Relaxed structures from a DFT study of SiH2Cl2 adsorbed on Pt(111), with a quarter layer of O in fcc hollows (2×2)

They can include metastable forms and reference structures, such as a clean host or a free molecule. Learned potentials proposed many of the starting structures, and made any amorphous part.

A slab (Cl2H2O4Pt64Si), relaxed in r2SCAN+rVV10 with the first 32 atoms held:
73
Lattice="11.1024 0 0 -5.5512 9.615 0 0 0 29" pbc="T T F"
Pt 0 1.603 5
Pt 2.776 1.603 5
Pt 5.551 1.603 5
Pt 8.327 1.603 5
Pt -1.388 4.006 5
Pt 1.388 4.006 5
Pt 4.163 4.006 5
Pt 6.939 4.006 5
Pt -2.776 6.41 5
Pt 0 6.41 5
Pt 2.776 6.41 5
Pt 5.551 6.41 5
Pt -4.163 8.814 5
Pt -1.388 8.814 5
Pt 1.388 8.814 5
Pt 4.163 8.814 5
Pt 1.388 0.801 7.266
Pt 4.163 0.801 7.266
Pt 6.939 0.801 7.266
Pt 9.715 0.801 7.266
Pt 0 3.205 7.266
Pt 2.776 3.205 7.266
Pt 5.551 3.205 7.266
Pt 8.327 3.205 7.266
Pt -1.388 5.609 7.266
Pt 1.388 5.609 7.266
Pt 4.163 5.609 7.266
Pt 6.939 5.609 7.266
Pt -2.776 8.012 7.266
Pt 0 8.012 7.266
Pt 2.776 8.012 7.266
Pt 5.551 8.012 7.266
Pt -1.347 2.374 9.495
Pt 4.202 2.375 9.495
Pt -2.742 4.788 9.509
Pt 0.046 4.785 9.495
Pt 2.805 4.789 9.505
Pt 5.593 4.785 9.5
Pt -4.123 7.185 9.5
Pt 1.429 7.194 9.51
Pt -5.52 9.598 9.505
Pt -2.732 9.595 9.495
Pt 0.039 9.593 9.517
Pt 2.811 9.589 9.508
Pt 1.43 2.378 9.621
Pt 6.982 2.384 9.618
Pt -1.35 7.184 9.616
Pt 4.211 7.184 9.617
Pt -1.325 3.971 11.735
Pt 4.221 3.971 11.735
Pt -4.104 8.78 11.736
Pt 8.338 1.614 11.843
Pt -0.001 6.395 11.837
Pt 1.448 8.784 11.798
Pt 0.107 1.602 11.871
Pt 2.78 1.599 11.854
Pt 5.65 1.617 11.859
Pt 1.44 3.91 11.87
Pt 6.992 3.922 11.87
Pt -2.673 6.408 11.871
Pt 2.888 6.399 11.854
Pt 5.56 6.405 11.855
Pt -1.348 8.722 11.854
Pt 4.23 8.722 11.856
O 4.225 0.765 13
O 9.766 0.766 13
O 1.445 5.577 12.994
O 6.996 5.578 13.01
H 1.447 8.98 13.584
Si 1.412 8.557 15.069
Cl -0.268 7.469 15.381
Cl 3.093 7.493 15.448
H 6.935 0.165 15.888

A slab (Cl2H2O4Pt64Si), relaxed in r2SCAN+rVV10 with the first 32 atoms held:
73
Lattice="11.1024 0 0 -5.5512 9.615 0 0 0 29" pbc="T T F"
Pt 0 1.603 5
Pt 2.776 1.603 5
Pt 5.551 1.603 5
Pt 8.327 1.603 5
Pt -1.388 4.006 5
Pt 1.388 4.006 5
Pt 4.163 4.006 5
Pt 6.939 4.006 5
Pt -2.776 6.41 5
Pt 0 6.41 5
Pt 2.776 6.41 5
Pt 5.551 6.41 5
Pt -4.163 8.814 5
Pt -1.388 8.814 5
Pt 1.388 8.814 5
Pt 4.163 8.814 5
Pt 1.388 0.801 7.266
Pt 4.163 0.801 7.266
Pt 6.939 0.801 7.266
Pt 9.715 0.801 7.266
Pt 0 3.205 7.266
Pt 2.776 3.205 7.266
Pt 5.551 3.205 7.266
Pt 8.327 3.205 7.266
Pt -1.388 5.609 7.266
Pt 1.388 5.609 7.266
Pt 4.163 5.609 7.266
Pt 6.939 5.609 7.266
Pt -2.776 8.012 7.266
Pt 0 8.012 7.266
Pt 2.776 8.012 7.266
Pt 5.551 8.012 7.266
Pt -1.36 2.4 9.519
Pt 4.2 2.395 9.505
Pt 0.011 4.779 9.509
Pt 2.821 4.784 9.513
Pt 5.603 4.771 9.544
Pt -4.126 7.18 9.479
Pt 1.424 7.173 9.487
Pt -5.525 9.602 9.495
Pt -2.733 9.597 9.485
Pt 0.031 9.592 9.487
Pt 2.815 9.595 9.489
Pt 1.419 2.384 9.611
Pt 6.98 2.37 9.629
Pt 8.331 4.763 9.588
Pt -1.345 7.183 9.602
Pt 4.194 7.194 9.597
Pt -4.105 8.797 11.722
Pt 1.443 8.761 11.735
Pt 5.635 1.541 11.807
Pt 8.335 1.547 11.827
Pt 0.094 1.597 11.848
Pt 2.762 1.595 11.829
Pt 1.442 3.929 11.828
Pt 4.236 3.984 11.815
Pt 0.017 6.417 11.838
Pt -2.666 6.453 11.821
Pt 5.55 6.456 11.792
Pt -1.337 8.732 11.846
Pt -1.37 3.99 11.853
Pt 2.88 6.427 11.854
Pt 4.212 8.737 11.856
Pt 6.963 3.836 12.121
O 4.188 0.759 12.996
O 9.78 0.758 13.005
O 1.459 5.581 12.982
O 6.99 5.709 12.969
Cl -1.226 3.937 14.154
Si 6.412 3.278 14.292
Cl 4.343 3.805 14.404
H 6.489 1.869 14.729
H 7.048 4.205 15.245

A slab (Cl2H2O4Pt64Si), relaxed in r2SCAN+rVV10 with the first 32 atoms held:
73
Lattice="11.1024 0 0 -5.5512 9.615 0 0 0 29" pbc="T T F"
Pt 0 1.603 5
Pt 2.776 1.603 5
Pt 5.551 1.603 5
Pt 8.327 1.603 5
Pt -1.388 4.006 5
Pt 1.388 4.006 5
Pt 4.163 4.006 5
Pt 6.939 4.006 5
Pt -2.776 6.41 5
Pt 0 6.41 5
Pt 2.776 6.41 5
Pt 5.551 6.41 5
Pt -4.163 8.814 5
Pt -1.388 8.814 5
Pt 1.388 8.814 5
Pt 4.163 8.814 5
Pt 1.388 0.801 7.266
Pt 4.163 0.801 7.266
Pt 6.939 0.801 7.266
Pt 9.715 0.801 7.266
Pt 0 3.205 7.266
Pt 2.776 3.205 7.266
Pt 5.551 3.205 7.266
Pt 8.327 3.205 7.266
Pt -1.388 5.609 7.266
Pt 1.388 5.609 7.266
Pt 4.163 5.609 7.266
Pt 6.939 5.609 7.266
Pt -2.776 8.012 7.266
Pt 0 8.012 7.266
Pt 2.776 8.012 7.266
Pt 5.551 8.012 7.266
Pt -1.345 2.382 9.507
Pt 4.206 2.376 9.501
Pt -2.737 4.785 9.516
Pt 0.041 4.779 9.504
Pt 2.808 4.789 9.507
Pt 5.597 4.786 9.497
Pt -4.124 7.183 9.496
Pt 1.432 7.183 9.495
Pt -5.519 9.595 9.508
Pt -2.732 9.593 9.499
Pt 0.035 9.596 9.509
Pt 2.823 9.594 9.497
Pt 1.437 2.374 9.617
Pt 6.982 2.376 9.617
Pt -1.345 7.19 9.611
Pt 4.209 7.186 9.618
Pt 4.226 3.971 11.734
Pt -4.101 8.775 11.735
Pt 1.452 8.776 11.734
Pt 8.33 1.593 11.846
Pt -1.319 3.971 11.778
Pt 0.01 6.412 11.826
Pt 0.115 1.593 11.863
Pt 2.788 1.593 11.855
Pt 5.659 1.6 11.872
Pt 1.453 3.905 11.862
Pt 6.987 3.911 11.862
Pt -2.669 6.416 11.86
Pt 2.889 6.411 11.867
Pt 5.561 6.406 11.852
Pt -1.331 8.724 11.865
Pt 4.219 8.719 11.87
O 4.225 0.764 13.008
O 9.774 0.77 12.998
O 1.444 5.572 12.99
O 7.003 5.573 12.996
Cl -1.493 3.862 14.6
Cl -0.636 7.05 15.261
H 1.11 4.748 15.495
Si -0.293 5.102 15.743
H -0.72 4.882 17.136

A slab (Cl2H2O4Pt64Si), relaxed in r2SCAN+rVV10 with the first 32 atoms held:
73
Lattice="11.1024 0 0 -5.5512 9.615 0 0 0 29" pbc="T T F"
Pt 0 1.603 5
Pt 2.776 1.603 5
Pt 5.551 1.603 5
Pt 8.327 1.603 5
Pt -1.388 4.006 5
Pt 1.388 4.006 5
Pt 4.163 4.006 5
Pt 6.939 4.006 5
Pt -2.776 6.41 5
Pt 0 6.41 5
Pt 2.776 6.41 5
Pt 5.551 6.41 5
Pt -4.163 8.814 5
Pt -1.388 8.814 5
Pt 1.388 8.814 5
Pt 4.163 8.814 5
Pt 1.388 0.801 7.266
Pt 4.163 0.801 7.266
Pt 6.939 0.801 7.266
Pt 9.715 0.801 7.266
Pt 0 3.205 7.266
Pt 2.776 3.205 7.266
Pt 5.551 3.205 7.266
Pt 8.327 3.205 7.266
Pt -1.388 5.609 7.266
Pt 1.388 5.609 7.266
Pt 4.163 5.609 7.266
Pt 6.939 5.609 7.266
Pt -2.776 8.012 7.266
Pt 0 8.012 7.266
Pt 2.776 8.012 7.266
Pt 5.551 8.012 7.266
Pt -1.344 2.381 9.502
Pt 4.211 2.408 9.542
Pt -2.748 4.782 9.51
Pt 0.045 4.786 9.484
Pt 2.832 4.775 9.531
Pt 5.573 4.768 9.545
Pt -4.122 7.17 9.499
Pt 1.432 7.184 9.486
Pt -5.515 9.595 9.513
Pt -2.72 9.595 9.497
Pt 0.036 9.608 9.511
Pt 2.819 9.59 9.504
Pt 1.438 2.345 9.583
Pt 6.983 2.38 9.633
Pt -1.369 7.204 9.575
Pt 4.238 7.197 9.591
Pt -4.104 8.78 11.729
Pt 2.777 1.594 11.82
Pt 8.359 1.589 11.835
Pt -1.298 3.988 11.759
Pt 1.407 4.029 11.799
Pt -2.625 6.42 11.843
Pt 0.086 6.359 11.812
Pt 2.766 6.387 11.797
Pt 5.558 6.418 11.842
Pt -1.319 8.684 11.846
Pt 1.447 8.754 11.758
Pt 5.655 1.549 11.883
Pt 0.13 1.629 11.865
Pt 7.04 3.948 11.873
Pt 4.209 8.697 11.865
Pt 4.126 4.027 12.021
H 5.563 3.184 12.736
O 4.192 0.71 12.999
O 9.796 0.761 12.982
O 7.042 5.633 12.994
Si 3.582 4.409 14.225
H 1.88 5.839 14.545
O 2.844 5.851 14.514
Cl 2.357 2.942 15.005
Cl 5.267 4.451 15.377

A slab (Cl2H2O4Pt64Si), relaxed in rev-vdW-DF2 with the first 32 atoms held:
73
Lattice="11.1835 0 0 -5.5917 9.6852 0 0 0 29.2117" pbc="T T F"
Pt 0 1.615 5.037
Pt 2.796 1.615 5.037
Pt 5.591 1.615 5.037
Pt 8.388 1.615 5.037
Pt -1.398 4.035 5.037
Pt 1.398 4.035 5.037
Pt 4.193 4.035 5.037
Pt 6.99 4.035 5.037
Pt -2.796 6.457 5.037
Pt 0 6.457 5.037
Pt 2.796 6.457 5.037
Pt 5.592 6.457 5.037
Pt -4.193 8.878 5.037
Pt -1.398 8.878 5.037
Pt 1.398 8.878 5.037
Pt 4.193 8.878 5.037
Pt 1.398 0.807 7.319
Pt 4.193 0.807 7.319
Pt 6.99 0.807 7.319
Pt 9.786 0.807 7.319
Pt 0 3.228 7.319
Pt 2.796 3.228 7.319
Pt 5.592 3.228 7.319
Pt 8.388 3.228 7.319
Pt -1.398 5.65 7.319
Pt 1.398 5.65 7.319
Pt 4.193 5.65 7.319
Pt 6.99 5.65 7.319
Pt -2.796 8.07 7.319
Pt 0 8.07 7.319
Pt 2.796 8.07 7.319
Pt 5.592 8.07 7.319
Pt -1.365 2.397 9.564
Pt 4.224 2.397 9.563
Pt -2.771 4.828 9.576
Pt 0.038 4.826 9.563
Pt 2.817 4.828 9.572
Pt 5.626 4.825 9.567
Pt -4.162 7.242 9.568
Pt 1.43 7.25 9.575
Pt -5.568 9.673 9.572
Pt -2.76 9.671 9.563
Pt 0.031 9.668 9.583
Pt 2.824 9.665 9.574
Pt 1.431 2.401 9.691
Pt 7.024 2.406 9.687
Pt -1.368 7.242 9.685
Pt 4.232 7.242 9.684
Pt -1.347 4.007 11.816
Pt 4.24 4.007 11.815
Pt -4.146 8.852 11.816
Pt 2.791 1.616 11.936
Pt 5.68 1.632 11.94
Pt 8.388 1.63 11.926
Pt -0.011 6.45 11.921
Pt 2.896 6.452 11.934
Pt 5.591 6.457 11.935
Pt -1.368 8.793 11.936
Pt 4.249 8.794 11.934
Pt 1.447 8.854 11.87
Pt 0.095 1.62 11.952
Pt 1.44 3.948 11.952
Pt 7.032 3.958 11.95
Pt -2.706 6.46 11.951
O 4.246 0.776 13.097
O 9.828 0.776 13.096
O 1.445 5.627 13.092
O 7.036 5.624 13.106
H 1.447 8.931 13.695
Si 1.463 8.688 15.228
Cl -0.212 7.613 15.679
Cl 3.17 7.656 15.656
H 7.043 0.305 15.936

A slab (Cl2H2O4Pt64Si), relaxed in vdW-DF2 with the first 32 atoms held:
73
Lattice="11.6431 0 0 -5.8215 10.0832 0 0 0 30.4123" pbc="T T F"
Pt 0 1.681 5.244
Pt 2.911 1.681 5.244
Pt 5.821 1.681 5.244
Pt 8.732 1.681 5.244
Pt -1.456 4.201 5.244
Pt 1.456 4.201 5.244
Pt 4.366 4.201 5.244
Pt 7.277 4.201 5.244
Pt -2.911 6.722 5.244
Pt 0 6.722 5.244
Pt 2.911 6.722 5.244
Pt 5.821 6.722 5.244
Pt -4.366 9.243 5.244
Pt -1.456 9.243 5.244
Pt 1.456 9.243 5.244
Pt 4.366 9.243 5.244
Pt 1.456 0.84 7.62
Pt 4.366 0.84 7.62
Pt 7.277 0.84 7.62
Pt 10.188 0.84 7.62
Pt 0 3.361 7.62
Pt 2.911 3.361 7.62
Pt 5.821 3.361 7.62
Pt 8.732 3.361 7.62
Pt -1.456 5.882 7.62
Pt 1.456 5.882 7.62
Pt 4.366 5.882 7.62
Pt 7.277 5.882 7.62
Pt -2.911 8.402 7.62
Pt 0 8.402 7.62
Pt 2.911 8.402 7.62
Pt 5.821 8.402 7.62
Pt -1.411 2.486 9.956
Pt 4.407 2.487 9.957
Pt -2.877 5.022 9.973
Pt 0.053 5.019 9.955
Pt 2.939 5.022 9.969
Pt 5.869 5.019 9.959
Pt -4.323 7.532 9.96
Pt 1.499 7.541 9.964
Pt -5.791 10.068 9.969
Pt -2.862 10.066 9.956
Pt 0.039 10.063 9.978
Pt 2.953 10.059 9.964
Pt 1.503 2.492 10.081
Pt 7.325 2.501 10.075
Pt -1.415 7.532 10.071
Pt 4.422 7.532 10.072
Pt -1.377 4.157 12.293
Pt 4.435 4.156 12.293
Pt -4.293 9.204 12.293
Pt 1.533 9.208 12.335
Pt -0.024 6.724 12.437
Pt 0.153 1.693 12.486
Pt 2.892 1.691 12.471
Pt 5.969 1.707 12.465
Pt 8.719 1.705 12.45
Pt 1.52 4.061 12.487
Pt 7.342 4.073 12.477
Pt -2.764 6.733 12.479
Pt 3.07 6.724 12.455
Pt 5.809 6.729 12.464
Pt -1.402 9.105 12.455
Pt 4.445 9.104 12.46
O 4.444 0.794 13.525
O 10.249 0.795 13.526
O 7.347 5.844 13.542
O 1.523 5.852 13.518
H 1.532 9.235 14.396
Si 1.509 8.993 15.888
Cl 3.181 7.867 16.348
Cl -0.235 7.966 16.31
H 7.358 0.173 16.64

A slab (Cl2H2O4Pt64Si), relaxed in rev-vdW-DF2 with the first 32 atoms held:
73
Lattice="11.1835 0 0 -5.5917 9.6852 0 0 0 29.2117" pbc="T T F"
Pt 0 1.615 5.037
Pt 2.796 1.615 5.037
Pt 5.591 1.615 5.037
Pt 8.388 1.615 5.037
Pt -1.398 4.035 5.037
Pt 1.398 4.035 5.037
Pt 4.193 4.035 5.037
Pt 6.99 4.035 5.037
Pt -2.796 6.457 5.037
Pt 0 6.457 5.037
Pt 2.796 6.457 5.037
Pt 5.592 6.457 5.037
Pt -4.193 8.878 5.037
Pt -1.398 8.878 5.037
Pt 1.398 8.878 5.037
Pt 4.193 8.878 5.037
Pt 1.398 0.807 7.319
Pt 4.193 0.807 7.319
Pt 6.99 0.807 7.319
Pt 9.786 0.807 7.319
Pt 0 3.228 7.319
Pt 2.796 3.228 7.319
Pt 5.592 3.228 7.319
Pt 8.388 3.228 7.319
Pt -1.398 5.65 7.319
Pt 1.398 5.65 7.319
Pt 4.193 5.65 7.319
Pt 6.99 5.65 7.319
Pt -2.796 8.07 7.319
Pt 0 8.07 7.319
Pt 2.796 8.07 7.319
Pt 5.592 8.07 7.319
Pt -1.363 2.403 9.57
Pt 1.439 2.37 9.65
Pt 4.233 2.428 9.608
Pt -2.774 4.822 9.577
Pt 0.038 4.825 9.553
Pt 2.844 4.815 9.599
Pt 5.607 4.808 9.61
Pt -4.16 7.228 9.566
Pt 1.435 7.24 9.555
Pt -1.385 7.259 9.644
Pt -5.563 9.669 9.579
Pt -2.748 9.67 9.564
Pt 0.029 9.68 9.578
Pt 2.831 9.665 9.571
Pt 7.025 2.401 9.699
Pt 4.258 7.253 9.657
Pt -1.315 4.025 11.84
Pt -4.144 8.85 11.808
Pt 1.446 8.819 11.838
Pt 0.118 1.644 11.942
Pt 2.788 1.609 11.901
Pt 8.411 1.605 11.918
Pt 7.082 3.983 11.949
Pt 1.409 4.061 11.883
Pt 0.076 6.411 11.894
Pt 2.78 6.439 11.881
Pt -2.658 6.472 11.925
Pt 5.59 6.47 11.92
Pt -1.341 8.755 11.928
Pt 4.23 8.768 11.944
Pt 5.686 1.564 11.961
Pt 4.147 4.061 12.094
H 5.596 3.213 12.82
O 4.214 0.719 13.095
O 9.859 0.771 13.078
O 7.081 5.679 13.09
Si 3.606 4.434 14.32
O 2.908 5.907 14.634
H 1.936 5.911 14.706
Cl 2.334 2.983 15.095
Cl 5.304 4.408 15.479

A slab (Cl2H2O4Pt64Si), relaxed in vdW-DF2 with the first 32 atoms held:
73
Lattice="11.6431 0 0 -5.8215 10.0832 0 0 0 30.4123" pbc="T T F"
Pt 0 1.681 5.244
Pt 2.911 1.681 5.244
Pt 5.821 1.681 5.244
Pt 8.732 1.681 5.244
Pt -1.456 4.201 5.244
Pt 1.456 4.201 5.244
Pt 4.366 4.201 5.244
Pt 7.277 4.201 5.244
Pt -2.911 6.722 5.244
Pt 0 6.722 5.244
Pt 2.911 6.722 5.244
Pt 5.821 6.722 5.244
Pt -4.366 9.243 5.244
Pt -1.456 9.243 5.244
Pt 1.456 9.243 5.244
Pt 4.366 9.243 5.244
Pt 1.456 0.84 7.62
Pt 4.366 0.84 7.62
Pt 7.277 0.84 7.62
Pt 10.188 0.84 7.62
Pt 0 3.361 7.62
Pt 2.911 3.361 7.62
Pt 5.821 3.361 7.62
Pt 8.732 3.361 7.62
Pt -1.456 5.882 7.62
Pt 1.456 5.882 7.62
Pt 4.366 5.882 7.62
Pt 7.277 5.882 7.62
Pt -2.911 8.402 7.62
Pt 0 8.402 7.62
Pt 2.911 8.402 7.62
Pt 5.821 8.402 7.62
Pt 0.043 5.02 9.927
Pt 1.495 7.541 9.927
Pt 5.851 0.006 9.976
Pt -1.409 2.491 9.961
Pt 1.518 2.465 10.042
Pt 4.426 2.529 10.022
Pt -2.892 5.017 9.97
Pt 2.988 4.994 10
Pt 5.842 4.99 10.025
Pt -4.334 7.512 9.96
Pt 4.445 7.537 10.041
Pt -1.445 7.559 10.035
Pt -5.789 10.064 9.974
Pt -2.854 10.073 9.959
Pt 2.959 10.06 9.962
Pt 7.321 2.497 10.089
Pt -1.357 4.186 12.32
Pt 2.878 6.696 12.339
Pt -4.319 9.204 12.274
Pt 1.511 9.179 12.316
Pt 2.909 1.717 12.406
Pt 8.751 1.679 12.419
Pt 1.458 4.245 12.359
Pt 0.091 6.669 12.377
Pt 5.772 6.706 12.445
Pt -2.732 6.753 12.443
Pt -1.387 9.073 12.446
Pt 5.99 1.633 12.515
Pt 0.188 1.731 12.472
Pt 7.417 4.096 12.474
Pt 4.405 9.056 12.475
Pt 4.252 4.268 12.807
H 5.75 3.339 13.261
O 4.404 0.745 13.52
O 10.288 0.784 13.485
O 7.378 5.894 13.515
Si 3.901 4.511 15.125
H 2.151 5.949 15.35
O 3.098 5.894 15.554
Cl 2.852 2.857 15.871
Cl 5.703 4.635 16.141
